Computed values

- Al₆P₅Sb [P3m1]: optB88-vdW volume 22.2 Å³/atom